DFT results

According to r²SCAN, InLa12Si6 (Im-3) has an electron occupation of the 5d subshell per lanthanum atom of 2.1, a band center ε_5d − EF of occupied La states of -1.49 eV, an electron occupation of the 4f subshell per lanthanum atom of 0.1, a band center ε_4f − EF of occupied La states of -1.34 eV, an electron occupation of the 5s subshell per indium atom of 1.3 and a band center ε_5s − EF of occupied In states of -5.06 eV.
According to r²SCAN, La2Mn2NSi2 (C2/m) has a second-order elastic constant C46 of 5.4 GPa.
According to r²SCAN, IrTi2V2 (I4/mmm) has a formation energy of -0.48 eV/atom.
According to r²SCAN, Ba2Au2Ga (C2/m) has an average partial charge on barium by Bader partitioning of 1.25 e, an average partial charge on gold by Bader partitioning of -1.15 e and an average partial charge on gallium by Bader partitioning of -0.19 e.
At the r2SCAN+rVV10 level, BCsK2P2 (C2/c) shows a normalized first moment of the occupied P 3p projected density of states about the VBM of -1.57 eV.
At the r2SCAN+U+rVV10 level, CrCl3·6H2O (C2/c) shows a second-order elastic constant C44 of 7.0 GPa, a second-order elastic constant C55 of 11.1 GPa, a second-order elastic constant C66 of 9.0 GPa, a second-order elastic constant C15 of 0.0 GPa, a second-order elastic constant C25 of -3.1 GPa and a second-order elastic constant C35 of 1.0 GPa.
At the r2SCAN+rVV10 level, Bi4SiTe7 (P-3m1) shows an electron occupation of the 5p subshell per tellurium atom of 4.3 and a normalized first moment of the occupied Te 5p projected density of states about the VBM of -2.47 eV.
At the r²SCAN level, sodium aurate (Cmcm) shows an energy above the convex hull of 51 meV per atom, a crystal binding energy relative to isolated atoms of 3.40 eV/atom, a density of 7.13 g/cm3 and a formation energy with SOC of -0.879 eV/atom.
According to r²SCAN, As12BaIr4 (Im-3) has a small-sphere absorption in water over the 400–700 nm range of 4.5 μm²/μm³ and a small-sphere absorption in water over the 700–1350 nm range of 6.9 μm²/μm³.
According to r²SCAN, Ca3Ga2Zn3 (Cmcm) has a second-order elastic constant C11 of 99.3 GPa, a second-order elastic constant C12 of 31.1 GPa, a second-order elastic constant C13 of 23.7 GPa, a second-order elastic constant C22 of 76.9 GPa, a second-order elastic constant C23 of 32.3 GPa and a second-order elastic constant C33 of 81.0 GPa.
According to r²SCAN, Au4Mg5Zn (P4/mmm) has a minimum Mg–Au interatomic distance of 2.79 angstrom and a minimum Mg–Zn interatomic distance of 2.85 angstrom.
According to r²SCAN, Ca3MgSc3Se8 (R-3m) has a Ca-site Vzz of 0.70 ×10²¹ V/m², a Ca-site field-gradient asymmetry parameter of 0.67, an absolute value of the nuclear quadrupole coupling constant of calcium of 0.686 MHz, a highest pure quadrupole resonance frequency of calcium of 0.140 MHz, a Mg-site Vzz of 0.01 ×10²¹ V/m² and a Sc-site Vzz of 1.15 ×10²¹ V/m².